Computed values

(101)-oriented Cu<sub>2</sub>O<sub>3</sub>Sr surface (space group Cmmm, orthorhombic), outermost layer Cu2O3Sr, subsurface Cu2O3Sr | r2SCAN | filled surface-state position with respect to the VB maximum: 0.14 eV | empty surface state depth below E<sub>C</sub>: 0.52 eV | isotropic part of the surface stress tensor (positive for tension): 0.9 N/m
(210)-oriented CdTe<sub>4</sub>Zn<sub>3</sub> surface (space group P-43m, cubic), outermost layer half a layer of CdZn, subsurface Te | r²SCAN+rVV10 | filled surface-state position with respect to the VB maximum: 0.49 eV | isotropic part of the surface stress tensor (positive for tension): 0.2 N/m
(01-11)-oriented apatite-type O<sub>24</sub>P<sub>6</sub>SSr<sub>10</sub> surface, outermost layer O, subsurface Sr and O | r2SCAN | filled surface-state position with respect to the VB maximum: 0.23 eV | empty surface state depth below E<sub>C</sub>: 0.60 eV | isotropic part of the surface stress tensor (positive for tension): -0.1 N/m
Al2GeS (space group I-42d), (001) surface, ending in half a plane of Al over GeS | r2SCAN | filled surface-state position with respect to the VB maximum: 0.27 eV | empty surface state depth below E<sub>C</sub>: 0.31 eV | isotropic part of the surface stress tensor (positive for tension): -0.3 N/m
(001)-oriented BiFMoO<sub>4</sub> surface (space group C2/m, monoclinic), outermost layer O, subsurface Mo | r2SCAN | filled surface-state position with respect to the VB maximum: 0.21 eV | isotropic part of the surface stress tensor (positive for tension): 0.6 N/m
(101)-oriented Be<sub>2</sub>GeO<sub>7</sub>Y<sub>2</sub> surface (space group P-42<sub>1</sub>m, tetragonal), outermost layer BeO (out of BeO<sub>2</sub>), subsurface O (out of BeO<sub>2</sub>) and YO | r2SCAN | filled surface-state position with respect to the VB maximum: 1.06 eV | empty surface state depth below E<sub>C</sub>: 0.31 eV | isotropic part of the surface stress tensor (positive for tension): -0.9 N/m
(11-22)-oriented CsF<sub>6</sub>Fe<sub>3</sub>O<sub>6</sub>Se<sub>2</sub> surface (space group P-3m1, trigonal), outermost layer O, subsurface half a layer of F, O, half a layer of Se, Fe, half a layer of F, F, O, O, CsFe and O | r²SCAN+U | filled surface-state position with respect to the VB maximum: 0.47 eV | empty surface state depth below E<sub>C</sub>: 0.19 eV | isotropic part of the surface stress tensor (positive for tension): 0.4 N/m
(100)-oriented F<sub>3</sub>Ge surface (space group Fm-3m, cubic), outermost layer F, subsurface Ge<sub>2</sub>F<sub>4</sub> | r2SCAN | filled surface-state position with respect to the VB maximum: 0.14 eV | empty surface state depth below E<sub>C</sub>: 0.18 eV | isotropic part of the surface stress tensor (positive for tension): 0.4 N/m
(10-10)-oriented BaMn<sub>2</sub>O<sub>6</sub>Sr surface (space group P6<sub>3</sub>/mmc, hexagonal), outermost layer half a layer of Ba<sub>2</sub>O<sub>2</sub>, subsurface 2 O | r²SCAN+U | filled surface-state position with respect to the VB maximum: 0.15 eV | empty surface state depth below E<sub>C</sub>: 0.27 eV | isotropic part of the surface stress tensor (positive for tension): 0.6 N/m
(010)-oriented O<sub>3</sub>W surface (space group P2<sub>1</sub>2<sub>1</sub>2<sub>1</sub>, orthorhombic), outermost layer half a layer of WO, subsurface O | r2SCAN | filled surface-state position with respect to the VB maximum: 0.11 eV | isotropic part of the surface stress tensor (positive for tension): 0.7 N/m
(100)-oriented F<sub>6</sub>K<sub>2</sub>NaNi surface (space group I4/mmm, tetragonal), outermost layer 2 F, subsurface K<sub>2</sub>NaNiF<sub>2</sub> | r²SCAN+U | filled surface-state position with respect to the VB maximum: 0.53 eV | isotropic part of the surface stress tensor (positive for tension): -0.6 N/m
(10-10)-oriented H<sub>6</sub>InNO<sub>6</sub>P<sub>2</sub> surface (space group P6<sub>3</sub>mc, hexagonal), outermost layer half a layer of H<sub>2</sub>P<sub>2</sub>, subsurface O | r²SCAN+rVV10 | filled surface-state position with respect to the VB maximum: 0.95 eV | empty surface state depth below E<sub>C</sub>: 1.89 eV | isotropic part of the surface stress tensor (positive for tension): 0.6 N/m
Ba3OS2 (space group P-3m1), (10-11) surface, ending in half a plane of Ba over S, Ba and O | r²SCAN+rVV10 | filled surface-state position with respect to the VB maximum: 0.24 eV | isotropic part of the surface stress tensor (positive for tension): 0.3 N/m
(001)-oriented BaC<sub>2</sub>N<sub>2</sub>S<sub>2</sub> surface (space group C2/c, monoclinic), outermost layer N, subsurface C | r2SCAN | filled surface-state position with respect to the VB maximum: 0.20 eV | isotropic part of the surface stress tensor (positive for tension): 0.2 N/m
(110)-oriented F<sub>2</sub>Ge surface (space group Pnma, orthorhombic), outermost layer Ge, subsurface F | r²SCAN+rVV10 | filled surface-state position with respect to the VB maximum: 0.10 eV | isotropic part of the surface stress tensor (positive for tension): -0.1 N/m
(010)-oriented O<sub>4</sub>TiV surface (space group C2/m, monoclinic), outermost layer O4TiV, subsurface O4TiV | r²SCAN+U | filled surface-state position with respect to the VB maximum: 0.13 eV | empty surface state depth below E<sub>C</sub>: 0.11 eV | isotropic part of the surface stress tensor (positive for tension): 2.4 N/m